* elementary step SiF2I2* → SiFI2* + F* at the Co/Si-terminated (100) surface of CoSi: harmonic transition-state theory on r²SCAN+rVV10//rev-vdW-DF2 (remark: the same calculation in rev-vdW-DF2 missed its lab check on barriers; only an estimate, as no saddle converged; the slab's lower magnetic state isn't used) log10 of the forward rate constant in s⁻¹ (200 °C) 3.6, log10 of the forward rate constant in s⁻¹ (300 °C) 5.3, log10 of the forward rate constant in s⁻¹ (400 °C) 6.4, log10 of the backward rate constant in s⁻¹ (300 °C, per site at unit coverages) -4.5, log10 of the reaction probability per collision from the gas (300 °C) -0.3
* one Ta atom on free-standing monolayer 1H-WS2 with two S vacancies, one in each face and as close as they can be: RPBE on r²SCAN+rVV10 geometries (remark: the same calculation in r2SCAN+rVV10 missed its lab check) binding energy (at its deepest site, against the free atom, positive if bound) 4.80 eV, energy relative to the free atom (at the transition state for passing through) -0.30 eV, energy relative to an adatom on the pristine sheet (at its deepest site) -3.26 eV, energy relative to an adatom on the pristine sheet (at the transition state for passing through) 1.25 eV
* H interstitial in 4:1:1 (In:Ga:Zn) amorphous In-Ga-Zn oxide: DFT (r2SCAN) (remark: a learned potential made the glass; not checked against measurements; leaves out levels buried in the valence band; some of its traps are shallow in r2SCAN, and may ionise in a larger cell) standard deviation over sites of the filled Kohn-Sham defect level (charge -1, as a hydroxyl beside two trapped electrons) 0.32 eV
* ZnEt2 adsorbed on Ge(100)-(2×1), with one H on each dimer atom, coverage 0.78 per nm², intact: r²SCAN+rVV10 (remark: at best metastable, as a reacted form is lower in r2SCAN+rVV10) deformation energy of the surface 0.01 eV, deformation energy of the adsorbate 0.01 eV, interaction energy of the deformed adsorbate and surface -0.60 eV, nonlocal dispersion term of the adsorption energy -0.37 eV
* Si nitride Si-N bond cleavage by HF + H3O⁺ (Si(OH)3-N(SiH3)2 cluster, water as solvent), 1 M pre-complexed etchant, +3 explicit H2O, associative route: PBE0-D3(BJ)/SMD//B3LYP-D4 (remark: this method missed its lab check; the change with temperature is unreliable; ωB97M-V's Si-N barriers are far below those from measured etch rates) log10 of the Eyring rate per bond in s⁻¹ (80 °C, 1 mol/L of preassociated etchant) 2.4
* a free-standing (100) film of 6 cation layers cut from monoclinic (P21/c) Hf0.5Zr0.5O2, Hf and Zr in alternate planes, with 1 × (O replaced by NH) on each face per 27 Å² cell: one-shot HSE06 on r²SCAN+rVV10 orbitals and geometries (remark: this method missed its lab check; sensitive to the arrangement of H; the k-mesh can miss a band edge) ionisation energy (from the bulk band edge, mean of both faces) 7.08 eV
* Ti in place of one Mo atom 5.0 Å below the Si-terminated tetragonal MoSi2(112) surface: RPBE on rescaled rev-vdW-DF2 geometries (remark: the same calculation in rev-vdW-DF2 missed its lab check on pure metals) substitution energy (Ti taken from solid Ti, Mo returned to solid Mo) 0.47 eV
* ZrO2:Sn (polar orthorhombic, Pca2_1) with Sn on 3.12% of cation sites and 3.12% of O sites vacant, the vacancies uncompensated, fully relaxed, single Zr31SnO62 SQS: r²SCAN+rVV10 mean Born effective charge of Sn 2.09 e, mean Born effective charge of Zr 5.41 e, mean Born effective charge of O -2.74 e
* layered hexagonal (held flat) Al0.83Sc0.17N with Y on 2.08% of the cation sites, stress-free, one quasi-random Al39Sc8YN48 cell: DFT (r2SCAN) (remark: not checked against measurements) energy relative to the wurtzite phase 157.2 meV per formula unit
* silicon (100) surface in the 2×1 reconstruction with one chlorine atom at each end of every dimer, etch step (*Si)2(*SiCl)SiCl + HCl(g) → (*Si)(*SiCl)SiCl2 + *SiH (HCl breaking the Si-Si back bond; biaxially strained by -2%), computational cell spanning 1.14 nm² in the surface plane: r²SCAN+rVV10 (remark: this method missed its lab check on barriers; a higher saddle may lie on the way; a lower path may exist) activation barrier (from the adsorbed state) 1.85 eV, transition-state energy (relative to the separated reactants) 1.68 eV, reverse barrier 1.41 eV, overall barrier (largest rise from any state to a later one) 1.85 eV
* amorphous SiO2 with 4.1 OH per nm², band of the bend of CH bonded to two C and Hf (mixed with the C-C stretch of CH bonded to two C and Hf; the 4th highest in wavenumber of 6 such; 2 modes per cell) at the reacting site after the step O-H* + O-Hf(C5H5)(NMe2)2* → (O)2Hf(C5H5)(NMe2)* + HNMe2 (earlier: HfCp(NMe2)3 binds at O-H and loses NMe2 as HNMe2), 1.5 nm² cell: DFT (PBEsol) (remark: not checked against measurements; one small patch, and a learned potential made the glass; the product may have lower forms; rough, from few k-points) infrared intensity (per cell, summed over both in-plane directions) 44 km/mol
* polar orthorhombic Hf0.5Zr0.5O2 (space group Pca2_1) with 12.5% of the cations replaced by Y and 12.5% by Nb, fully relaxed, single Hf12Zr12Y4Nb4O64 SQS: DFT (LDA) mean static permittivity (at fixed strain) 24.8, static permittivity along the long axis a (at fixed strain) 21.8, static permittivity along b (at fixed strain) 27.3, static permittivity along the polar axis c (at fixed strain) 25.3
* N-doped amorphous In-Zn-O (one N_O, In:Zn = 1:3), at the oxygen position bound to zinc at 1.97, 1.99 and 2.06 Å and to indium at 2.22 Å before defect formation: DFT (r2SCAN) (remark: a learned potential made the glass; not checked against measurements, and a related check on crystals missed; a single hole may be bound too weakly; one site in one model) effective correlation energy U 0.25 eV
* pair of neutral Xe and La atoms in vacuum, lowest-lying state found, central collision (b = 0), energy in the centre-of-mass frame: scalar-relativistic PBE0 (remark: not checked against measurements) distance of closest approach (at 1000 eV) 0.752 Å, distance of closest approach (at 3000 eV) 0.538 Å
* baddeleyite (zirconia), N_O defect, charge +2, spin 1/2, on the O site with 3 Zr at a mean 2.09 Å, about C1 symmetry, nucleus: O with 3 Zr at 2.07 to 2.18 Å, 2.63 Å from the atom with the most spin: DD-PBE0 on HSE06 geometries (remark: the sign means little, as η is near 1) quadrupole coupling eQVzz/h of ¹⁷O 0.58 MHz
* TiN(100) (clean surface), F atom (bonded to C) of intact adsorbed CF3COOH, 0.86 nm⁻² coverage: r²SCAN on r²SCAN+rVV10 geometries (remark: at best metastable, as a reacted form is lower) Bader charge of F (ground state) -0.66 e
* 4-atom copper cluster supported on bare β-Si3N4(0001), lowest-lying isomer found, unreacted with the support: rev-vdW-DF2 (remark: the same calculation in r2SCAN+rVV10 missed its lab check; the surface is metastable, as it has a lower form) binding energy per atom against isolated adatoms (positive if bound) 0.27 eV, energy to detach one atom as an isolated adatom 0.55 eV, energy per atom relative to the bulk metal 0.21 eV, binding energy per atom against free atoms (positive if bound) 3.39 eV, energy to split into adsorbed clusters of 2 and 2 atoms 0.35 eV
* decomposition of surface-bound CH3CHC to surface-bound CH2CHC and hydrogen adatom on Rh(211): RPBE//rev-vdW-DF2 activation barrier from the adsorbed reactant 0.35 eV
* a free-standing (110) film of 8 cation layers cut from tetragonal (P42/nmc) HfO2, indexed on a 3.6 × 3.6 × 5.2 Å cell, bare: r²SCAN+rVV10 (remark: not checked against measurements; it may have no barrier to the lower form; only metastable) spacing between cation layers 1 and 2 (counted from the surface, mean of both faces) 2.606 Å, spacing between cation layers 2 and 3 (counted from the surface, mean of both faces) 2.571 Å, spacing between cation layers 3 and 4 (counted from the surface, mean of both faces) 2.538 Å, spacing between cation layers 4 and 5 (counted from the surface, mean of both faces) 2.529 Å
* gas-phase ion-pair formation e⁻ + benzotriazole → C6H4N3⁺ (SMILES c1ccc2c(c1)[N]N=N2) + H⁻ + e⁻: ωB97M-V//ωB97X-D3(BJ) (remark: not checked against measurements; a ground state's spin is unsure) thermochemical threshold energy at 0 K 12.78 eV
* Ti_5 on graphene, lowest-energy flat-lying configuration: r²SCAN+rVV10 shortest Ti-Ti distance within the cluster 2.58 Å, shortest distance to a surface C atom 2.24 Å, net Bader charge on the cluster 3.21 e, net Hirshfeld spin moment on the cluster 3.3 μB, adhesion energy against the free cluster frozen in this shape (positive if bound) 5.80 eV
* H-covered Si0.5Ge0.5(100) surface (2×1, 1 H on each dimer atom), etch step (*Si)SiF3 + HF(g) → *SiH + SiF4(g) (HF breaking the last Si-Si back bond; once the site has reacted with 2 HF), site: Si, initial bonds (Å): F 1.58, F 1.59, F 1.59, Si 2.33, bond broken: 2.33 Å, cell area: 1.22 nm²: HSE06-D3(BJ)//r²SCAN+rVV10 with a ωB97M-V cluster correction (remark: not checked against measurements; may include the relief of strain in an etched pit; one random arrangement of the alloy) reaction energy (from the separated reactants to the separated products) -1.42 eV, reaction energy (from the separated reactants to the adsorbed products, before desorption) -1.75 eV, desorption energy of the gaseous product 0.33 eV
* RuAl (space group Pm-3m), free-standing 0.49 nm diameter [110] nanowire, 6 atoms per repeat, as Al3Ru3: DFT (r2SCAN) share of the bulk's bonds lost in the ideal cut (bonds of up to 3.1 Å) 57 %, share of undercoordinated atoms in the ideal cut 100 %
* SiH3CH3* → CH3* + SiH3* on Si-terminated NbSi2(10-12): optB88-vdW//rev-vdW-DF2 (remark: not checked against measurements) reaction energy (each species adsorbed separately) -0.46 eV
* polar Pca2₁ HfO2 containing Ba on 3.12% of cation sites together with compensating O-site vacancies on 1.56% of O sites, in-plane lattice fixed to the polar phase's (111) plane at 0% biaxial strain, most stable orientation of this phase, one Hf31BaO63 special quasirandom structure: DFT (LDA) (remark: not checked against measurements) shortest edge of the pseudocubic cell 4.980 Å, middle edge of the pseudocubic cell 5.019 Å, longest edge of the pseudocubic cell 5.202 Å
* amorphous phase of InGaZnO4 (3 K/ps quench), O atom (neighbours Ga at 1.86 Å (which has 4 O), Ga at 1.88 Å (4 O), Ga at 1.88 Å (4 O)), pristine, quenched model 3: LAK ΔSCF on r²SCAN geometries (remark: not checked against measurements; a learned potential made the glass) core-level O 1s binding-energy shift (relative to its element's mean in the defect-free film) 0.99 eV
* amorphous oxide with a metal composition of In:Ga:Zn = 4:2:3, O atom (bonded to 2 In, 1 Ga and 1 Zn; 3.96 Å from the defect) at an O vacancy holding two H (charge 0; as two H on metals; the missing O was bonded to 3 In; nearest metals In at 1.9 Å, In at 2.2 Å, In at 2.3 Å, Zn at 2.9 Å and Zn at 3.2 Å): DFT (r2SCAN) (remark: not checked against measurements; a learned potential made the glass; with the core hole its sign may differ) initial-state O 1s binding-energy shift (relative to its element's mean in the defect-free film) 0.37 eV, initial-state O 1s binding-energy shift (relative to the same atom without the defect) -0.09 eV
* an O vacancy with added H near the interface of Al2O3 on GaN(0001), 0.8 Å into the amorphous Al2O3 from interface 1, the Ga face, (0001), of GaN against Al2O3: TASK (remark: one site in one model; shallow levels aren't counted; the passivant doesn't stay bonded at the defect; includes a wider rearrangement of the stack; its depth differs with its charge) stable charge with the Fermi level at the VBM of GaN 3 e, stable charge with the Fermi level at the CBM of GaN 1 e
* aqueous Si(OSiH3)(OH)2-OSiH3 + HCl reaction (Si–O cleavage, SiO2 cluster model), 1 M pre-complexed etchant, +3 explicit H2O, associative route: LC-ωPBE-D3(BJ)/SMD//B3LYP-D4 (remark: this method missed its lab check) Gibbs energy barrier at 25 °C (largest rise from the reactants or any minimum reached first) 89.2 kJ/mol, log10 of the Eyring rate per bond in s⁻¹ (25 °C, 1 mol/L of preassociated etchant) -2.8
* amorphous In-Ga-Zn oxide (In:Ga:Zn = 1:3:6), O atom (of a hydroxyl; neighbours Zn at 1.94 Å (which has 3 O), Zn at 2.01 Å (4 O), Zn at 2.15 Å (4 O); H at 0.994 Å; 0.99 Å from the defect) at interstitial H (charge +1; as a hydroxyl; nearest metals Zn at 2.4 Å, Zn at 2.5 Å, Zn at 2.5 Å, Zn at 2.6 Å and Ga at 2.8 Å), 1 eV broadening, energy scale calibrated to ZnO's measured peak: r²SCAN with a full core hole (remark: not checked against measurements; a learned potential made the glass) peak cross-section of the O K-edge absorption (1st of 2 peaks) 1.01 Mb, peak cross-section of the O K-edge absorption (2nd of 2 peaks) 1.80 Mb
* O2 on the bare InP(110) surface, molecular adsorption, coverage 0.68 nm⁻²: rev-vdW-DF2//r²SCAN+rVV10 (remark: the same calculation in r2SCAN+rVV10 missed its lab check; a bond of the surface opens) adsorption energy (negative if bound) -1.36 eV
* C_O in the TiN(001)/a-Al2O3/TiN(001) stack, mixed Al/Ti site (3 Al, 1 Ti), 2.1 Å from the electrode's outermost plane at interface 1, 8.6×10¹³ cm⁻²: DFT (PBEsol) (remark: one site in one model; includes a wider rearrangement of the stack; only its sign was checked against measurements) shift of the electron barrier (positive if the effective work function rises) 0.30 eV